pristine (-111) facet of m-HfO2, N atom (bonded to 3 F, and to Hf of the surface) of intact adsorbed NF3, coverage = 0.76/nm2 | r2SCAN ΔSCF on r2SCAN+rVV10 geometries (remark: not checked against measurements; at best metastable, as a reacted form is lower) | initial-state term of ΔEB(N 1s) relative to N attached to 3 F in NF3 gas: 1.05 eV